Calculated properties

Within r2SCAN, Cl_i migration in Ta2C [P-3m1] (Cl on the C site with that atom kicked out in the ground state, at the highest saddle point for 3D diffusion, where Cl has 6 Ta and 1 C neighbors and host C is off-lattice) is found to have a d_min(Cl-Ta) of 2.25 Å, a d_min(Cl-C) of 2.83 Å, a distance from Cl to the nearest occupied ideal Ta lattice site of 2.03 Å and a distance from Cl to the nearest C vacancy of 2.2 Å.